Simulation summary

| Crystal | Space group | Case | Method | Remark | Result |
|---|---|---|---|---|---|
| β-Si3N4 (0001) slab with 6.0 surface NH2 and 6.0 surface NH per square nanometer | - | etch step (*N)2(*NH)Si(NH2) + HF(g) + NH3(g) → (*N)2(*NH)SiF + NH3(g) + NH3(g) (HF replacing NH2, with NH3 as the proton's relay), 1.50 nm² cell | r2SCAN+rVV10 | not checked against measurements | coadsorption energy of the two molecules before reaction (negative = bound) -1.23 eV; E_rxn, isolated reactants to isolated products -1.04 eV |
| surface decomposition of SiHBr* to SiH* + Br* on the Si termination of tetragonal-phase MoSi2(112) | - | - | rev-vdW-DF2 | this method missed its lab check | activation energy (E_a) relative to the adsorbed reactant state 0.14 eV |
| a-InGaZnO4 (cooling rate 270 K/ps) | - | Zn atom (neighbours O at 1.90, 2.01 and 2.04 Å; H at 1.63 Å; nearest metal Zn at 2.68 Å; 1.63 Å from the defect) at an O vacancy holding one H (charge 0; as H on metal; the missing O was bonded to 1 In, 1 Ga and 2 Zn; nearest metals Zn at 1.7 Å, In at 2.1 Å, Ga at 2.3 Å, Zn at 2.4 Å and In at 3.4 Å) | HSE06 on r2SCAN geometries | not checked against measurements; a learned potential made the glass; it may ionize in a larger cell; the isotropic part lacks core polarization; this form is never the stable one in HSE06 | isotropic HFCC of ⁶⁷Zn 92.0 MHz; principal ⁶⁷Zn HFCC (smallest in magnitude) 88.0 MHz; ⁶⁷Zn hyperfine principal value (intermediate in magnitude) 89.0 MHz; largest-magnitude principal component of the zinc-67 hyperfine interaction 101 MHz |
| amorphous In-Ga-Zn oxide (In:Ga:Zn = 1:1:4) | - | O atom (bonded to 1 In, 1 Ga and 2 Zn; 3.27 Å from the defect) at an O vacancy holding one H (charge -1; as H on metal; the missing O was bonded to 1 Ga and 2 Zn; nearest metals Zn at 1.6 Å, Zn at 1.7 Å, Zn at 2.1 Å, Zn at 2.2 Å and Zn at 3.3 Å) | HSE06 on r2SCAN geometries | such values missed their lab check; a learned potential made the glass; it may ionize in a larger cell; metals trap two of the electrons, and in HSE06 such forms are almost never as stable as charge +1; includes a lasting rearrangement of the glass; the sign means little, as η is near 1 | oxygen-17 quadrupolar coupling C_Q -3.42 MHz |
| the reaction WO2Cl2* + H* → WO2Cl* + HCl* on W(110) | - | - | optB88-vdW//rev-vdW-DF2 | the same calculation in rev-vdW-DF2 missed its lab check; a pose with a barely broken bond is lower; probably too high; no saddle, and the path may rise further | E_max(proposed path) − ΣE(separately adsorbed reactants) 2.09 eV |
| F on O's site in amorphous In-Ga-Zn oxide (In:Ga:Zn = 2:3:1) | - | mean over sites, Fermi level at the conduction band minimum, against ½F2 and ½O2 | r2SCAN | a learned potential made the glass; not checked against measurements | ΔE_f (charge +1) -0.85 eV |
| hexafluorobutadiene adsorbed on 4H-SiC(0001), with one OH on each top Si atom | - | coverage 1.02 per nm², intact | ωB97M-V//r2SCAN+rVV10 | not checked against measurements; an idealized termination | E_ad (negative values indicate attraction to the surface) -0.46 eV |
| rutile TiO2 with 2 Al for Ti and 2 Cl for O in 8 formula units | - | lowest arrangement found, stress-free, space group Cm, the ideal rutile cell's axes a ≤ b | PBEsol | the same calculation in PBEsol on the r2SCAN+rVV10 structure missed its lab check | ion-clamped dielectric constant in the a direction 5.26; ε^∞_bb 5.26; optical-frequency dielectric constant for E ∥ c 6.45 |
| ferroelectric t-BaTiO3(001) (P4mm) between (001)-oriented platinum plates with no voltage across them | - | 13 cation planes thick, ending in BaO, fcc Pt strained to fit the film, abrupt single-domain model | LDA on r2SCAN+rVV10 geometries | not checked against measurements | out-of-plane internal field E_int in the film (positive if parallel to the polarization) 1.4 MV/cm |
| dissociative attachment of a free electron to an isolated AlI molecule producing Al and I⁻ | - | - | PBE0-D3(BJ)//ωB97X-D3(BJ) | not checked against measurements | 0 K thermochemical limit for the reaction 0.70 eV |
| vacancy on the O sublattice at the 180° ferroelectric domain wall on (010) in polar orthorhombic (Pca2₁) HfO2 | - | with the tetragonal pattern reversed and the polar layers in register, which is locally Pbca, charge +1, defect at (0.25, 0.75, 0.25) of the non-polar parent's cell, 3-fold O site, one defect per 53 Å² of wall, wall moving with oxygen crossing the cation plane | LDA on r2SCAN+rVV10 geometries | not checked against measurements | domain-wall motion barrier without the defect, for the same wall area 0.840 eV |
| ε-NiIn | P6/mmm | (11-20) top surface, current along [0001], single crystal with fully diffuse surfaces | r2SCAN + a Boltzmann size-effect model | not checked against measurements; its bulk resistivity comes from a calculation that missed its lab check | thin-film resistivity at 295 K and 5 nm thickness 7.05 μΩ-cm; thin-film resistivity at 295 K and 10 nm thickness 5.41 μΩ-cm; thin-film resistivity at 295 K and 20 nm thickness 4.46 μΩ-cm |